Computed values

CuNbTi in I4mm by r²SCAN+rVV10 -> mass density 7.34 g cm⁻³, energy relative to competing phases 87 meV per atom, cohesion energy 5.28 eV per atom, density of states at the Fermi level 0.85 per eV per atom